First-principles data

crystal	space group	system	theory	remark	formation enthalpy [eV]
monoclinic RhBi<sub>4</sub>	C2/m, monoclinic	neutral V<sub>Rh</sub>, 30-atom cell, Rh-rich	PBEsol	-	1.0
orthorhombic Nb<sub>12</sub>Al<sub>3</sub>Sn	Pmmm, orthorhombic	neutral Nb<sub>Al</sub> (site 2 of 2), 32-atom cell, from the pure elements	r²SCAN+SOC	doubtful: it includes the strain energy of another functional's geometry	0.3